DFT results

scalar-relativistic r²SCAN gives an isolated Te⁰–Hg⁰ atom pair (lowest-energy electronic solution found, head-on encounter, energy as E<sub>CM</sub>) (remark: not checked against measurements) a distance of closest approach (at 1000 eV) of 0.776 Å and a distance of closest approach (at 3000 eV) of 0.570 Å. scalar-relativistic ωB97M-V gives an isolated pair of neutral S and Ga atoms (lowest electronic state found, head-on collision, by centre-of-mass energy) (remark: not checked against measurements) a distance of closest approach (at 1000 eV) of 0.4952 Å and a distance of closest approach (at 3000 eV) of 0.3284 Å. scalar-relativistic ωB97M-V predicts that an isolated Y⁰–Xe⁰ atom pair (lowest-energy electronic solution found, head-on encounter, energy as E<sub>CM</sub>) (remark: not checked against measurements) has a distance of closest approach (at 1 eV) of 2.679 Å, a distance of closest approach (at 3 eV) of 2.347 Å, a distance of closest approach (at 10 eV) of 1.987 Å, a distance of closest approach (at 30 eV) of 1.651 Å, a distance of closest approach (at 100 eV) of 1.288 Å and a distance of closest approach (at 300 eV) of 0.977 Å. scalar-relativistic PBE0 predicts that an isolated pair of neutral Cl and Rh atoms (lowest electronic state found, head-on collision, by centre-of-mass energy) (remark: not checked against measurements) has a distance of closest approach (at 1000 eV) of 0.557 Å and a distance of closest approach (at 3000 eV) of 0.3812 Å. scalar-relativistic r²SCAN predicts that an isolated Mn⁰–Au⁰ atom pair (lowest-energy electronic solution found, head-on encounter, energy as E<sub>CM</sub>) (remark: not checked against measurements) has a distance of closest approach (at 1000 eV) of 0.649 Å and a distance of closest approach (at 3000 eV) of 0.4699 Å. scalar-relativistic Hartree-Fock gives an isolated pair of neutral Ge and Zr atoms (lowest electronic state found, head-on collision, by centre-of-mass energy) (remark: not checked against measurements) a distance of closest approach (at 1000 eV) of 0.616 Å and a distance of closest approach (at 3000 eV) of 0.4358 Å. scalar-relativistic CCSD(T) predicts that an isolated Li⁰–Te⁰ atom pair (lowest-energy electronic solution found, head-on encounter, energy as E<sub>CM</sub>) (remark: not checked against measurements) has a distance of closest approach (at 1000 eV) of 0.337 Å and a distance of closest approach (at 3000 eV) of 0.2042 Å. scalar-relativistic r²SCAN predicts that an isolated pair of neutral Ga and Lu atoms (lowest electronic state found, head-on collision, by centre-of-mass energy) (remark: not checked against measurements) has a distance of closest approach (at 1000 eV) of 0.655 Å and a distance of closest approach (at 3000 eV) of 0.4789 Å. scalar-relativistic PBE0 predicts that an isolated Cr⁰–I⁰ atom pair (lowest-energy electronic solution found, head-on encounter, energy as E<sub>CM</sub>) (remark: not checked against measurements) has a distance of closest approach (at 1 eV) of 1.933 Å, a distance of closest approach (at 3 eV) of 1.845 Å, a distance of closest approach (at 10 eV) of 1.662 Å, a distance of closest approach (at 30 eV) of 1.424 Å, a distance of closest approach (at 100 eV) of 1.132 Å and a distance of closest approach (at 300 eV) of 0.870 Å. scalar-relativistic r²SCAN predicts that an isolated Sr⁰–Xe⁰ atom pair (lowest-energy electronic solution found, head-on encounter, energy as E<sub>CM</sub>) (remark: not checked against measurements) has a distance of closest approach (at 1000 eV) of 0.705 Å and a distance of closest approach (at 3000 eV) of 0.4963 Å. scalar-relativistic ωB97M-V predicts that an isolated Fe⁰–Ga⁰ atom pair (lowest-energy electronic solution found, head-on encounter, energy as E<sub>CM</sub>) (remark: not checked against measurements) has a distance of closest approach (at 1000 eV) of 0.535 Å and a distance of closest approach (at 3000 eV) of 0.3808 Å. scalar-relativistic CCSD(T) predicts that an isolated pair of neutral Ti and Rh atoms (lowest electronic state found, head-on collision, by centre-of-mass energy) (remark: not checked against measurements; less sure, as one determinant describes the pair poorly) has a distance of closest approach (at 1 eV) of 1.531 Å, a distance of closest approach (at 3 eV) of 1.485 Å and a distance of closest approach (at 10 eV) of 1.381 Å. scalar-relativistic ωB97M-V gives an isolated pair of neutral Cl and Nb atoms (lowest electronic state found, head-on collision, by centre-of-mass energy) (remark: not checked against measurements) a distance of closest approach (at 1 eV) of 1.716 Å, a distance of closest approach (at 3 eV) of 1.653 Å, a distance of closest approach (at 10 eV) of 1.509 Å, a distance of closest approach (at 30 eV) of 1.307 Å, a distance of closest approach (at 100 eV) of 1.039 Å and a distance of closest approach (at 300 eV) of 0.795 Å. scalar-relativistic r²SCAN gives an isolated Ne⁰–Ge⁰ atom pair (lowest-energy electronic solution found, head-on encounter, energy as E<sub>CM</sub>) (remark: not checked against measurements) a distance of closest approach (at 1000 eV) of 0.4295 Å and a distance of closest approach (at 3000 eV) of 0.2818 Å. scalar-relativistic CCSD(T) gives an isolated Li⁰–Mg⁰ atom pair (lowest-energy electronic solution found, head-on encounter, energy as E<sub>CM</sub>) (remark: not checked against measurements) a distance of closest approach (at 1 eV) of 2.086 Å, a distance of closest approach (at 3 eV) of 1.673 Å, a distance of closest approach (at 10 eV) of 1.154 Å, a distance of closest approach (at 30 eV) of 0.827 Å, a distance of closest approach (at 100 eV) of 0.570 Å and a distance of closest approach (at 300 eV) of 0.3558 Å. scalar-relativistic CCSD(T) gives an isolated B⁰–Pb⁰ atom pair (lowest-energy electronic solution found, head-on encounter, energy as E<sub>CM</sub>) (remark: not checked against measurements) a distance of closest approach (at 300 eV) of 0.654 Å and a distance of closest approach (at 1000 eV) of 0.4387 Å. scalar-relativistic MP2 gives an isolated Ge⁰–Kr⁰ atom pair (lowest-energy electronic solution found, head-on encounter, energy as E<sub>CM</sub>) (remark: not checked against measurements) a distance of closest approach (at 1000 eV) of 0.610 Å and a distance of closest approach (at 3000 eV) of 0.4233 Å. scalar-relativistic r²SCAN predicts that an isolated pair of neutral Li and Au atoms (lowest electronic state found, head-on collision, by centre-of-mass energy) (remark: not checked against measurements) has a distance of closest approach (at 1 eV) of 1.521 Å, a distance of closest approach (at 3 eV) of 1.426 Å, a distance of closest approach (at 10 eV) of 1.238 Å, a distance of closest approach (at 30 eV) of 1.014 Å, a distance of closest approach (at 100 eV) of 0.757 Å and a distance of closest approach (at 300 eV) of 0.545 Å. scalar-relativistic Hartree-Fock gives an isolated pair of neutral Mo and Ta atoms (lowest electronic state found, head-on collision, by centre-of-mass energy) (remark: not checked against measurements) a distance of closest approach (at 300 eV) of 0.937 Å, a distance of closest approach (at 1000 eV) of 0.707 Å and a distance of closest approach (at 3000 eV) of 0.521 Å. scalar-relativistic r²SCAN gives an isolated pair of neutral Ga and Ir atoms (lowest electronic state found, head-on collision, by centre-of-mass energy) (remark: not checked against measurements; lacks spin-orbit coupling, which matters here) a distance of closest approach (at 1 eV) of 1.769 Å, a distance of closest approach (at 3 eV) of 1.705 Å, a distance of closest approach (at 10 eV) of 1.566 Å, a distance of closest approach (at 30 eV) of 1.370 Å and a distance of closest approach (at 100 eV) of 1.120 Å. scalar-relativistic PBE0 gives an isolated pair of neutral Co and Zn atoms (lowest electronic state found, head-on collision, by centre-of-mass energy) (remark: not checked against measurements) a distance of closest approach (at 1000 eV) of 0.533 Å and a distance of closest approach (at 3000 eV) of 0.3804 Å. scalar-relativistic PBE0 predicts that an isolated pair of neutral S and Ba atoms (lowest electronic state found, head-on collision, by centre-of-mass energy) (remark: not checked against measurements) has a distance of closest approach (at 1 eV) of 1.883 Å, a distance of closest approach (at 3 eV) of 1.815 Å, a distance of closest approach (at 10 eV) of 1.654 Å, a distance of closest approach (at 30 eV) of 1.428 Å, a distance of closest approach (at 100 eV) of 1.136 Å and a distance of closest approach (at 300 eV) of 0.845 Å. scalar-relativistic ωB97M-V predicts that an isolated pair of neutral Se and Nb atoms (lowest electronic state found, head-on collision, by centre-of-mass energy) (remark: not checked against measurements) has a distance of closest approach (at 1000 eV) of 0.624 Å and a distance of closest approach (at 3000 eV) of 0.448 Å. scalar-relativistic MP2 gives an isolated pair of neutral Ca and Sn atoms (lowest electronic state found, head-on collision, by centre-of-mass energy) (remark: not checked against measurements) a distance of closest approach (at 1000 eV) of 0.603 Å and a distance of closest approach (at 3000 eV) of 0.4107 Å.